Calculated properties

a-InGaZnO<sub>4</sub>, O atom (bonded to 1 In, 1 Ga and 1 Zn; to 1 In, 2 Ga and 1 Zn without the defect; 2.63 Å from the defect) at an O vacancy holding one H (charge +1; as H on metal; the missing O was bonded to 1 In, 1 Ga and 1 Zn; nearest metals Zn at 2.0 Å, Ga at 2.0 Å, In at 2.5 Å, Ga at 2.7 Å and Ga at 3.1 Å) by r2SCAN meta-GGA (remark: not checked against measurements; a learned potential made the glass; without the cell's charged background, about 0.2 eV higher per unit of positive charge; with the core hole its sign may differ) -> initial-state O 1s core-level binding energy shift relative to the O average in the defect-free film 0.09 eV, initial-state O 1s core-level shift (CLS) from the same atom's binding energy in the pristine structure 0.13 eV